First-principles data

## Ca2Ag2Au15 [R-3m]
r2SCAN meta-GGA results
bare plasma frequency ωpl: 5.07 eV
√⟨v_F²⟩: 8.52 ×10⁵ m/s
ρ0λ product: 17.2 ×10⁻¹⁶ Ω m²
smallest intraband plasma frequency: 4.65 eV
Drude plasma energy (maximum over directions): 5.82 eV
ρλ product along the best axis: 13.6 ×10⁻¹⁶ Ω m²

## Hf2ZrRh4Si4 [Immm]
r2SCAN meta-GGA results
bare plasma frequency ωpl: 3.40 eV
√⟨v_F²⟩: 3.77 ×10⁵ m/s
ρ0λ product: 18.0 ×10⁻¹⁶ Ω m²
smallest intraband plasma frequency: 2.43 eV
Drude plasma energy (maximum over directions): 4.34 eV
ρλ product along the best axis: 11.6 ×10⁻¹⁶ Ω m²